DFT results

anatase TiO2 in I41/amd | r²SCAN | ε_inf: 6.01 | minimum optical vibrational frequency: 137 cm⁻¹ | highest Γ-point phonon frequency including LO–TO splitting: 860 cm⁻¹ | largest principal refractive index: 2.48 | largest principal value of Z*(Ti): 6.43 e [experiment: electronic permittivity 6.25 (anatase, single crystal, from square of refractive index)]
Ba2IrH5 in I4mm | r²SCAN+rVV10 | total magnetic moment per atom: 0.00 μB per atom
CdSnSiO5 in C2/c | r²SCAN | high-frequency dielectric constant ε∞ (r2SCAN): 3.44
Ba2ZrGe2O8 in P4bm | r²SCAN | calculated smallest valence-to-conduction band separation at the same k-point: 4.41 eV
CaHfRu6B4 in Pmmm | r²SCAN | width of the energy window where the principal components of Re ε differ in sign: 0.00 eV | chroma in the L*a*b* color space: 7 | lightness L*: 73 | red–green coordinate a*: 7 | b* (yellowness/blueness): 1 | lowest plasma energy ħω_p over all polarisations: 2.92 eV
PbTiO3 in R3m | HSE | total magnetic moment per atom: 0.00 μB per atom
YZnAl in P-3m1 | r²SCAN | formation energy: -0.49 eV atom⁻¹
Zn2SiO4 (zinc silicate) in I-42m | HSE | calculated smallest valence-to-conduction band separation at the same k-point: 5.15 eV | volumetric mass density: 4.25 g/cm^3 | E_hull (compound itself excluded from the hull): 30 meV per atom [experiment: Zn2SiO4 (willemite, R-3): band gap 5.4 eV, density 3.9 g/cm³]
Ni3RuAl4 in Im-3m | PBEsol, Reuss's bound at 300 K | Reuss-averaged bulk modulus at 300 K (PBEsol): 176.3 GPa
LiCu2 in P-3m1 | phonons alone in PBEsol, at 300 K | 300 K mean free path of conduction electrons: 20.2 nm
Zr4Ni4Sn3Sb in P-43m | r²SCAN | formation energy: -0.76 eV atom⁻¹
CsSnF3 (cesium tin fluoride) in R3m | r²SCAN+rVV10 | formation energy: -2.70 eV atom⁻¹
RbSbO2 in P2_1/m | the Bethe-Salpeter equation (on r²SCAN's bands) | Eb^BSE (lowest singlet exciton): 0.656 eV | E(first bright exciton) − E(S1): 0.000 meV | total oscillator strength of the first bright excitonic transition: 4.42 per nm³ | first bright exciton's oscillator strength in its most strongly absorbed polarisation: 13.3 per nm³ | exciton singlet–triplet splitting: 545.2 meV
Li15Cu8Sn6 in Fm-3m | r²SCAN, for the best-conducting or the mean polarisation (remark: above a zero of ε1 at 2.83 eV that is too damped to count) | lowest plasmon excitation energy (polarization-averaged or polarized along the best-conducting direction): 12.42 eV
RbSbS2 in C2/c | HSE | calculated smallest valence-to-conduction band separation at the same k-point: 2.57 eV
RbK2P in Fm-3m, temperature: 600, doping: 21 | a relaxation time of 10 fs in r²SCAN with spin-orbit coupling | peak thermoelectric power factor (PF) for electrons at 600 K with a constant relaxation time of 10 fs: 5.0 μW/(cm K²) | power factor S²σ at optimal hole doping at 600 K for a relaxation time of 10 fs: 68.6 μW/(cm K²)
BaCuScS3 in Cmcm | Boltzmann equation in PBEsol | isotropic average of κph at T = 300 K from the Peierls-Boltzmann equation at the PBEsol level: 3.37 W m-1 K-1
LiY2Ga in Fm-3m | GGA-PBEsol | formation energy: -0.36 eV atom⁻¹
RbLuO2 in R-3m | HSE | calculated smallest valence-to-conduction band separation at the same k-point: 5.16 eV
MnPtI6 in R-3 | r²SCAN+U | minimum splitting between the top two valence bands near the VBM: 0.04 eV | lowest hole effective mass in any crystal direction: 0.68 m₀ | mh* along the heaviest direction: 3.18 m₀ | separation ΔE between the top valence band and the next lower band at the hole band edge: 0.19 eV
beta-iron tetraphosphide in C2/c | r²SCAN | volumetric mass density: 4.21 g/cm^3 | E_hull (compound itself excluded from the hull): 46 meV per atom | cohesive energy of the solid: 3.95 eV atom⁻¹ [experiment: FeP4 (monoclinic, P21/c): density 4.133 g/cm³]
KCu4S3 in Cmcm | GGA-PBE | total magnetic moment per atom: 0.00 μB per atom
NaTa2Nb2O6 in P4/mmm | r²SCAN+rVV10, from the optical spectrum | Drude plasma frequency: 3.45 eV
layered cesium antimony iodide | HSE | calculated smallest valence-to-conduction band separation at the same k-point: 1.86 eV